First-principles data

r2SCAN run on amorphous InGaZnO4 (cooled at 270 K/ps), Zn atom (bonded to 5 O; 2.33 Å from the defect) at interstitial H (charge +1; as a hydroxyl; nearest metals Zn at 2.3 Å, In at 2.6 Å, Ga at 2.6 Å, Zn at 2.7 Å and In at 3.0 Å) (remark: such values missed their lab check; a learned potential made the glass) finished: QCC C_Q for Zn-67 = 16.8 MHz, EFG asymmetry parameter η = 0.08